When Mg<sub>2</sub>ZnS<sub>3</sub> (magnesium zinc sulfide) (Cc, #9) (on the lattice of Mg2ZnSe3) is calculated with PBEsol, the calculated band gap is 2.21 eV.